β-Si$_3$N$_4$(0001) with mixed NH$_2$ (6.0 per nm²) and NH (6.0 per nm²) termination, reaction N-H* + SiH(NMe2)3 → N-Si(NMe2)3* + H2 (first ligand exchange), 1.50 nm² slab cell by rev-vdW-DF2//r2SCAN+rVV10 (remark: r2SCAN+rVV10 missed its lab check on barriers) => activation barrier (from the adsorbed state) 1.98 eV, transition-state energy (relative to the separated reactants) 1.46 eV, reverse barrier (from the adsorbed products) 1.46 eV
amorphous SiO2 with 4.1 OH per nm², WCl5 adsorbed, 1.45 nm² cell by transition-state theory on rev-vdW-DF2//r2SCAN+rVV10 (remark: not checked against measurements; one patch of a glass that a learned potential made; the slab has a lower form) => Arrhenius activation energy of molecular desorption (250 °C) 0.91 eV, log10 of the rate constant of molecular desorption in s⁻¹ (150 °C) 7.2, log10 of the rate constant of molecular desorption in s⁻¹ (250 °C) 9.3, log10 of the rate constant of molecular desorption in s⁻¹ (350 °C) 10.7, log10 of the rate constant of molecular desorption in s⁻¹ (450 °C) 11.7
interstitial H in non-crystalline Ga-Zn oxide of metal ratio Ga:Zn = 1:5, averaged over sites by r2SCAN + transition-state theory (remark: a learned potential made the glass; not checked against measurements) => log10 of the lowest-barrier hop's rate per second (charge -1, H moves among the metals, at 100 °C) 2.7, log10 of the lowest-barrier hop's rate per second (charge -1, H moves among the metals, at 250 °C) 5.7, log10 of the lowest-barrier hop's rate per second (charge -1, H moves among the metals, at 400 °C) 7.4
an interstitial O2 molecule in amorphous In-Ga-Zn oxide (In:Ga:Zn = 2:1:2), at a site beside a void where it rests at charge 0 as a triplet O2 molecule, with O bonded to Zn at 2.36 Å, and O bonded to no metal, Fermi level at the conduction band minimum, against O2 gas by DD-PBE0 (remark: a learned potential made the glass; not checked against measurements, and a related check on crystals missed; without dispersion; one site in one model) => formation energy (charge 0) 1.37 eV, formation energy (charge -1) 0.64 eV, formation energy (charge -2) 0.09 eV
Cu$_3$Al in No. 59, V$_\text{Al}$ center, cell chosen so that a < b by RPBE (remark: the same calculation in r2SCAN missed its lab check on diffusion in compounds; its lowest form is Cu vacancy plus Cu on Al's site) => migration barrier (along a) 0.93 eV, activation energy of diffusion, formation plus migration (along a, stoichiometric crystal at 300 °C) 2.12 eV, migration barrier counted from the lowest metastable state on its path (along a) 0.91 eV, saddle-point energy relative to the unreconstructed defect (along a) 0.83 eV, migration barrier (along b) 0.93 eV, activation energy of diffusion, formation plus migration (along b, stoichiometric crystal at 300 °C) 2.12 eV
loss of one Cl atom from adsorbed SiCl$_3$F to the surface, forming SiCl$_2$F* and Cl*, on Si-terminated MoSi$_2$(112) in the tetragonal phase by r2SCAN+rVV10//rev-vdW-DF2 (remark: the same calculation in rev-vdW-DF2 missed its lab check) => activation barrier from the adsorbed reactant 0.71 eV, energy of the transition state relative to the gas-phase reactant 0.31 eV
Zr-doped BaTiO$_3$ perovskite (3 Zr replacing Ti per 8 f.u.), one quasi-random cell, stress-free, space group Cm, pseudocubic axes a ≤ b ≤ c, single domain at 0 K and fixed strain by r2SCAN+rVV10 with PBEsol's Born charges and ε∞ (remark: this method missed its lab check; the cell is polar, so this may be a frozen ferroelectric's response) => mean static permittivity 47.9, static permittivity along a 51.3, static permittivity along b 46.2, static permittivity along c 46.2
silver film strained to the in-plane lattice constant of bare, titanium-terminated TiN(111), 1 ML by r2SCAN+rVV10 (remark: the slab's magnetism may be an artefact) => work function 4.04 eV, shortest distance from the first layer to substrate Ti 2.85 Å, Bader charge per atom of the first layer -0.47 e, magnitude of the top layer's Hirshfeld spin moment per atom 0.00 μB, top layer's d-band centre relative to the Fermi level -4.62 eV
one Pd atom on free-standing monolayer 1H-MoS2 with a 21.8° tilt boundary of pentagons and heptagons, with S-S bonds by HSE06+rVV10 on r2SCAN+rVV10 geometries (remark: not checked against measurements; assumes that the spin changes freely; leaving the opening costs more) => barrier to pass through the sheet from its deepest site 1.44 eV
the reactant complex of the gas-phase protolysis Cu(Me-amd) + N2H4 → Cu(NH2NH) + HMe-amd, singlet; HMe-amd: N,N'-dimethylacetamidine, Me-amd: N,N'-dimethylacetamidinate by ωB97X-D3(BJ) => entropy at 298 K and 1 bar relative to the separated reactants -166.5 J/(mol K), total Hirshfeld charge on the first reactant's atoms -0.13 e
AlAs (aluminum arsenide), Sb$_\text{As}$ center, neutral, defect concentration 1 × 10²⁰ cm⁻³ by HSE06 (partly with r2SCAN force constants) + T-matrix and Boltzmann transport (remark: the same calculation in r2SCAN missed its lab check) => reduction of the lattice thermal conductivity at 300 K 48 %, added thermal resistivity at 300 K 9.3 m K/kW
amorphous multicomponent oxide with In, Ga and Zn cations in a mole ratio of 1:4:1, H atom (neighbours Ga at 1.70 Å (which has 3 O), Ga at 1.70 Å (3 O); nearest O at 2.69 and 2.73 Å) at an O vacancy holding one H (charge +1; as H on metal; the missing O was bonded to 1 In and 2 Ga; nearest metals Ga at 1.7 Å, Ga at 1.9 Å, In at 2.2 Å, Ga at 3.4 Å and In at 3.4 Å) by LAK on r2SCAN geometries (remark: such values missed their lab check, which had only other elements; a learned potential made the glass) => quadrupole coupling C_Q of ²H 0.079 MHz, field-gradient asymmetry η 0.19
dangling bond on an N atom bonded to three Ga, near SiO$_2$/polar-Al$_{0.25}$Ga$_{0.75}$N interfaces, 0.9 Å into the Al0.25Ga0.75N from interface 2, the N face, (000-1), of Al0.25Ga0.75N against SiO2, total charge 0, reaction: N• + H2 → N-H + H by r2SCAN (remark: one path at one site in one model; not checked against measurements) => reaction energy (final less initial state) -0.31 eV
TiN(100) (clean surface), reaction [C4H9O3P]H* + Ru(EtCp)2 → [C4H9O3P]Ru(EtCp)* + EtCpH (Ru(EtCp)2 = bis(ethylcyclopentadienyl)ruthenium) at a full inhibitor layer of butylphosphonic acid (bound by BuPO3H2 → PC4H10O3* + ½ H2; 5.6 per nm²), less one molecule per cell,, lateral cell area: 1.78 nm² by r2SCAN+rVV10 (remark: not checked against measurements; from a constrained structure, not a true saddle) => transition-state energy (relative to the separated reactants) 6.17 eV, activation barrier (from the adsorbed state) 6.80 eV
reaction Cu(P(CH3)3)(acac)* → Cu(CH3C(O)CHC(CH2)O)(P(CH3)3)* + H* on Al-terminated θ-CuAl2(001), acac: acetylacetonate by harmonic transition-state theory on r2SCAN+rVV10//rev-vdW-DF2 (remark: the same calculation in rev-vdW-DF2 missed its lab check on barriers; a bond is so stretched that an adsorbate may be little more than its pieces; a reactant or product has no intact minimum) => log10 of the forward rate constant in s⁻¹ (200 °C) -4.3, log10 of the forward rate constant in s⁻¹ (300 °C) -1.2, log10 of the forward rate constant in s⁻¹ (400 °C) 0.9
ZrPtGa in No. 189, r2SCAN-optimized geometry by r2SCAN + spin-orbit coupling => product ρλ of resistivity and mean free path (constant mean free path, along a) 511 ×10⁻¹⁶ Ω m², product ρλ of resistivity and mean free path (constant mean free path, along c) 9.64 ×10⁻¹⁶ Ω m², product ρλ of resistivity and mean free path (constant mean free path, from the conductivity's mean over directions) 27.9 ×10⁻¹⁶ Ω m²